Computed values

Within LC-ωPBE, a Ge dangling bond (backed by three Ge) near the interface of SiO2 on Ge(001) (0.7 Å into the Ge from interface 1, total charge 0, reaction: Ge• + HF → Ge-F + H) (remark: one path at one site in one model; an end point may not be fully relaxed; not checked against measurements) is found to have a reaction energy at infinite separation of reactants and products of 1.14 eV.
a Si dangling orbital (•Si≡Ge2O) in the near-interface region of HfO₂/SiO₂ on (001)-oriented Si₀.₇₅Ge₀.₂₅ strained to the Si lattice (0.4 Å into the Si0.75Ge0.25 from interface 4, the lower (001) face of Si0.75Ge0.25 against SiO2, total charge 0, reaction: Si• + HF → Si-F + H) was studied in HISS (remark: one path at one site in one model; an end point may not be fully relaxed; not checked against measurements), where its reaction energy at infinite separation of reactants and products equals -0.41 eV.
A Si dangling bond (backed by three Si, a centre of the Pb family) near the interface of SiO₂ on (001) silicon (model 2) (1.1 Å into the Si from interface 1, total charge 0, reaction: Si• + H2 → Si-H + H) was studied in r2SCAN meta-GGA (remark: one path at one site in one model; the same calculation in HSE06 missed its lab check), where its reaction energy at infinite separation of reactants and products equals 1.31 eV.
Within RPBE, a silicon dangling bond back-bonded to three silicon atoms near the interface of HfSiO₄ with Si(001) (0.6 Å into the Si from interface 1, the upper (001) face of Si against HfSiO4, total charge 0, reaction: Si• + HCl → Si-Cl + H) (remark: one path at one site in one model; not checked against measurements) is found to have a reaction energy at infinite separation of reactants and products of 1.69 eV.
Within HISS, a Ga dangling bond (backed by three N) near the interface of SiO2 on the polar faces of GaN (0.7 Å into the GaN from interface 1, the Ga face, (0001), of GaN against SiO2, total charge 0, reaction: Ga• + H2 → Ga-H + H) (remark: one path at one site in one model; an end point may not be fully relaxed; not checked against measurements) is found to have a reaction energy at infinite separation of reactants and products of 1.10 eV.
the Ge3≡Ge• center near the Ge(001)/nitrided GeO₂ interface (0.9 Å into the Ge from interface 1, total charge 0, reaction: Ge• + H2 → Ge-H + H) was studied in HSE06 hybrid DFT (remark: one path at one site in one model; not checked against measurements), where its reaction energy at infinite separation of reactants and products equals 1.50 eV.
a Si dangling bond (backed by three Si) near the interface of Al2O3 on Si(001) (0.9 Å into the Si from interface 1, the upper (001) face of Si against Al2O3, total charge 0, reaction: Si• + H2 → Si-H + H) was studied in HISS (remark: one path at one site in one model; the bonds that change differ from those named; the same calculation in HSE06 missed its lab check), where its reaction energy at infinite separation of reactants and products equals 1.28 eV.
near-interface Si dangling bond (back bonds: 2 N, 1 O) in Si₂N₂O on Si(001) (3.4 Å into the amorphous Si2N2O from interface 2, total charge 0, reaction: Si• + HF → Si-F + H) was studied in r²SCAN+rVV10 (remark: one path at one site in one model; an end point may not be fully relaxed; not checked against measurements), where its reaction energy at infinite separation of reactants and products equals -0.11 eV.
Within r²SCAN+rVV10, an As dangling bond with two Ga and one Al back bonds near the interface between Al₂O₃ and As-terminated GaAs(001) (1.0 Å into the GaAs from interface 2, the lower As-terminated (001) face of GaAs against Al2O3, total charge 0, reaction: As-H + HF → As-F + H2) (remark: one path at one site in one model; an end point may not be fully relaxed; not checked against measurements) is found to have a reaction energy at infinite separation of reactants and products of -0.55 eV.
Within HISS, a threefold-coordinated Si atom with one dangling bond and three N neighbours, near the interface between Si₃N₄ and the polar faces of Al₀.₂₅Ga₀.₇₅N (1.0 Å into the amorphous Si3N4 from interface 2, the N face, (000-1), of Al0.25Ga0.75N against Si3N4, total charge 0, reaction: Si• + HCl → Si-Cl + H) (remark: one path at one site in one model; the dangling bond's spin starts on another atom; not checked against measurements) is found to have a reaction energy at infinite separation of reactants and products of 0.59 eV.
Within HISS, a Ge dangling bond backed by two Si and one Ge near the interface of SiO₂ on relaxed Si₀.₅Ge₀.₅(001) (0.5 Å into the Si0.5Ge0.5 from interface 2, total charge 0, reaction: Ge• + H2 → Ge-H + H) (remark: one path at one site in one model; the same calculation in HSE06 missed its lab check) is found to have a reaction energy at infinite separation of reactants and products of 1.16 eV.
an N dangling bond (backed by three Ga) near the interface of Al₂O₃ on GaN(0001) (1.1 Å into the GaN from interface 2, the N face, (000-1), of GaN against Al2O3, total charge 0, reaction: N• + H2 → N-H + H) was studied in r2SCAN meta-GGA (remark: one path at one site in one model; not checked against measurements), where its reaction energy at infinite separation of reactants and products equals -0.09 eV.